Computed values

r²SCAN run on FeWV6 [Amm2], (001) plane strained biaxially by -0.5% finished: atomic volume = 13.0 Å^3/atom